First-principles data

LAK on r²SCAN geometries gives an In atom (bonded to 6 O and 1 H; to 7 O without the defect; 2.03 Å from the defect) at an O vacancy holding two H (charge 0; as two H on metals; the missing O was bonded to 3 In and 1 Zn; nearest metals Zn at 1.9 Å, In at 2.2 Å, In at 2.2 Å, In at 2.3 Å and Ga at 3.1 Å) in amorphous InGaZnO4 (cooled at 3 K/ps) (remark: such values missed their lab check, which had only other elements; a learned potential made the glass) a C_Q(¹¹⁵In) of 67 MHz.
collision-limit rate theory on PBE0-D3(BJ)//ωB97X-D3(BJ) gives the gas-phase ligand exchange Al(CH3)2Cl + Al(CH3)2Cl → Al(CH3)Cl2 + Al(CH3)3 (remark: not checked against measurements; no saddle was found, and the real rate may be far lower) a log10 k_∞ at 100 °C (upper limit, k_∞ in cm³ molecule⁻¹ s⁻¹) of -12.5, a log10 k_∞ at 200 °C (upper limit, k_∞ in cm³ molecule⁻¹ s⁻¹) of -11.9, a log10 k_∞ at 300 °C (upper limit, k_∞ in cm³ molecule⁻¹ s⁻¹) of -11.5 and a log10 k_∞ at 400 °C (upper limit, k_∞ in cm³ molecule⁻¹ s⁻¹) of -11.2.
r2SCAN predicts that monoclinic HfO2, space group P21/c, doped with iron (18.8% of cation sites) and containing 4.69% compensating oxygen vacancies (stress-free, one quasi-random Hf26Fe6O61 cell) (remark: not checked against measurements) has an E − E_Pca2_1 of -70.1 meV per formula unit.
HSE06 ΔSCF on r²SCAN+rVV10 geometries gives a Si atom (in ClH2Si; bonded to 2 H and Cl, and to N of the surface) of reacted SiH2Cl2 (split into ClH2Si (on Al and N) and Cl (on Al)) on pristine AlN(10-10) (coverage 1.08 per nm²) (remark: not checked against measurements; other products may be lower) a Si 2p3/2 binding energy shift with respect to Si bound to 2 H and 2 Cl atoms in gaseous SiH2Cl2 of -2.03 eV.
transition-state theory on optB88-vdW//r²SCAN+rVV10 gives the reaction HfCl4 → HfCl3* + Cl* on clean C54-TiSi2(001) (1.57 nm² cell, gas at 10 Pa) (remark: r2SCAN+rVV10 missed its lab check on sticking probabilities; an unconfirmed saddle; other bonds change too; the product is barely a minimum; the saddle may be that of another motion; the slab has a lower form; with estimated vibrations) a log10 of the reverse rate constant in s⁻¹ at 250 °C of 12.7.
HSE06 + Boltzmann transport with a constant relaxation time gives SrNi5P3 in Cmcm (r2SCAN structure, axes a < c < b) (remark: the same calculation in r2SCAN missed its lab check on Hall coefficients for a constant mean free path; a component's sign depends on the scattering that is assumed) a low-field Hall coefficient R_0 for H ∥ a at T = 295 K of 3.97 ×10⁻¹⁰ m³/C, an ordinary low-field Hall coefficient R_H for B ∥ b at 295 K (negative for electrons) of 0.184 ×10⁻¹⁰ m³/C, a normal Hall coefficient at 295 K in a weak magnetic field parallel to c (negative for n-type conduction) of 0.159 ×10⁻¹⁰ m³/C and an ordinary Hall effect (OHE) coefficient averaged over orientations at 295 K (weak field, negative for electrons) of 1.44 ×10⁻¹⁰ m³/C.
rev-vdW-DF2 predicts that the band of the rock of CH3 bonded to N (the 3rd highest in wavenumber of 3 such; 2 modes per cell) at the reacting site after the step SiMe3(NMe2) → SiMe3* + NMe2* on bare Si(100), with buckled dimers (p(2×2)) (1.2 nm² cell) (remark: not checked against measurements; the product may have lower forms) has an IR band intensity per simulation cell (electric field along the surface normal) of 0.8 km/mol.
r2SCAN predicts that an O atom (bonded to 1 In and 2 Ga; 2.73 Å from the defect) at an O vacancy (charge +2; the missing O was bonded to 3 In and 1 Ga; nearest metals Ga at 2.0 Å, In at 2.3 Å, In at 2.5 Å, In at 2.7 Å and In at 3.3 Å) in a-InGaO (In:Ga = 1:1) (remark: such values missed their lab check; a learned potential made the glass) has a ¹⁷O quadrupole coupling C_Q (eQV_zz/h) of 4.06 MHz and a quadrupolar asymmetry parameter η_Q of 0.56.
transition-state theory on ωB97M-V//PBE0-D3(BJ) predicts that the gas-phase reaction Al(OEt)3 + H2S → Al(OEt)2(SH) + EtOH (remark: not checked against measurements; the saddle lies below the separated products; the reactants first form a complex; the barrier from the reactants' complex may be much higher) has a log10(k_obs/s⁻¹) under pseudo-first-order conditions, 100 Pa co-reactant, 200 °C of 4.1, a log10(k_obs/s⁻¹) under pseudo-first-order conditions, 100 Pa co-reactant, 300 °C of 3.7 and a log10(k_obs/s⁻¹) under pseudo-first-order conditions, 100 Pa co-reactant, 400 °C of 3.5.
r2SCAN predicts that a Ga atom (bonded to 4 O; 3.37 Å from the defect) at an O vacancy holding one H (charge -1; as H on metal; the missing O was bonded to 3 Ga; nearest metals Ga at 1.9 Å, Ga at 2.0 Å, Ga at 2.6 Å, Ga at 3.2 Å and Ga at 3.4 Å) in a-InGaO (In:Ga = 1:5) (remark: such values missed their lab check; a learned potential made the glass; metals trap two of the electrons, and in HSE06 such forms are almost never as stable as charge +1) has a ⁷¹Ga quadrupolar coupling constant C_Q of 20.3 MHz and a quadrupolar asymmetry parameter η_Q of 0.32.
PBEsol gives the Σ5 (310)[001] symmetric tilt grain boundary in CsCl-type RuAl (remark: not checked against measurements) a work of separation (W_sep) of 3.85 J/m^2.
transition-state theory on r²SCAN+rVV10 predicts that the reaction OctPO3H2 → C8H18O3P* + H* (by C-H scission; OctPO3H2 = octylphosphonic acid) on bare (110) face of molybdenum (1.54 nm² cell, gas at 10 Pa) (remark: this method missed its lab check on sticking probabilities; crowded by its periodic images; with estimated vibrations) has a lg(A/s⁻¹) for the forward reaction of the adsorbed reactant, T = 250 °C of 12.9 and a decadic logarithm of the rate coefficient in s⁻¹ for reaction out of the adsorbed state at 250 °C of 7.0.
r²SCAN-D4//ωB97X-D3(BJ) gives gaseous BCl(OH) (name: chloro(hydroxo)boron) (remark: not checked against measurements) a first vertical ionization energy of 8.81 eV, a first adiabatic ionization energy of 7.20 eV, a VEA of 0.25 eV, an adiabatic electron affinity (AEA) with the anion as a loose complex of fragments of 1.72 eV and a vertical detachment energy of the anion (weakly bound fragments) of 4.19 eV.
harmonic transition-state theory on RPBE//rev-vdW-DF2 predicts that *MoBr2 → *MoBr + *Br on t-MoSi2(112) (tetragonal phase, Si-terminated) has a decadic logarithm of the forward rate coefficient in s⁻¹ at 200 °C of 7.1, a decadic logarithm of the forward rate coefficient in s⁻¹ at 300 °C of 8.0, a decadic logarithm of the forward rate coefficient in s⁻¹ at 400 °C of 8.7 and a log10 of the reverse reaction rate per site in s⁻¹ at unit coverages and 300 °C of 5.9.
ωB97X-D3(BJ) gives gas-phase abstraction from BCl3 by SiCl3 to form BCl2 and SiCl4 a reaction entropy ΔS_r (298 K, 1 bar) of -7.8 J/(mol K) and a zero-point vibrational energy contribution to the heat of reaction of -2.3 kJ/mol.
optB88-vdW//rev-vdW-DF2 predicts that *SiH2I2 → *SiH2I + *I on t-WSi2(112) (tetragonal phase, Si-terminated) (remark: the same calculation in rev-vdW-DF2 missed its lab check) has a forward barrier E_a,fwd, referenced to the adsorbed reactant of 0.21 eV and a saddle-point energy with respect to the gaseous reactant of -0.49 eV.
ωB97M-V//ωB97X-D3(BJ) gives gaseous Nb(OEt)5 (name: pentaethoxoniobium) (remark: not checked against measurements) a first vertical ionization energy of 9.47 eV, a first adiabatic ionization energy of 7.97 eV, an electron affinity (adiabatic) of 0.73 eV and an anion VDE of 1.41 eV.
rev-vdW-DF2//r²SCAN+rVV10 predicts that the reaction BuSH → SBu* + H* (by S-H scission; BuSH = butanethiol) on bare Rh(111) (0.99 nm² cell) (remark: not checked against measurements; its electronic state is in doubt; r2SCAN+rVV10's magnetism here may be an artefact) has a reaction energy to the adsorbed products relative to the separated reactants (annealed surface) of -2.73 eV.
PBEsol + a Boltzmann size-effect model predicts that B19 MoRh in No. 51 ((110) top surface, current in that plane and perpendicular to [001], single crystal with fully diffuse surfaces) (remark: not checked against measurements; its bulk resistivity comes from a calculation that missed its lab check; the lattice has imaginary phonons at 295 K in one or more functionals) has a resistivity at 295 K for a film thickness of 5 nm of 18.6 micro-ohm cm, a resistivity at 295 K for a film thickness of 10 nm of 14.6 micro-ohm cm and a resistivity at 295 K for a film thickness of 20 nm of 12.6 micro-ohm cm.
r²SCAN+rVV10 on rescaled r²SCAN geometries gives C trapped at a vacancy of Al in PtAl2 in Fm-3m (remark: not checked against measurements; a lower, broken-up form of the interstitial isn't counted) a log10 of the vacancy-to-host-atom ratio at which half of the carbon is trapped at 100 °C of -17.0, a log10 of the vacancy-to-host-atom ratio at which half of the carbon is trapped at 400 °C of -9.9 and a log10 of the vacancy-to-host-atom ratio at which half of the carbon is trapped at 800 °C of -6.6.
HSE06 predicts that Si on Ga's site next to a vacancy of N in wurtzite GaN in P63mc (net spin 0 μB at charge +2 and 1 μB at charge +1) (remark: the pair isn't bound at some charges; such values missed their lab check) has an emission FWHM at 0 K for hole capture in charge state +1 of 0.38 eV.
RPBE//rev-vdW-DF2 gives the Ru(10-11) surface reaction *Ru(acac)3 → *Ru(acac)2 + *acac (acac: acetylacetonate) (remark: close to its periodic image, so may depend on the cell's size) a forward barrier E_a,fwd, referenced to the adsorbed reactant of 0.28 eV.
PBEsol on HSE06 geometries predicts that an O vacancy (V_O) in monoclinic zirconium dioxide (charge -1, spin 1/2, on the O site with 4 Zr at a mean 2.21 Å, about C1 symmetry, nucleus: Zr with 7 O at 2.05 to 2.29 Å, 5.81 Å from the atom with the most spin) (remark: not checked against measurements) has an e²qQ/h (⁹¹Zr) of -23.7 MHz.
RPBE gives SiC (silicon carbide) in No. 186 (4H polytype, in shear on (0001) along [2-1-10], other stresses relaxed) a true shear stress τ at γ = 1.4% of 2.18 GPa, a true shear stress τ at γ = 3.5% of 5.43 GPa, a true shear stress τ at γ = 7% of 10.7 GPa, a true shear stress τ at γ = 10.5% of 15.5 GPa, a true shear stress τ at γ = 14% of 19.9 GPa and a true shear stress τ at γ = 17.5% of 23.7 GPa.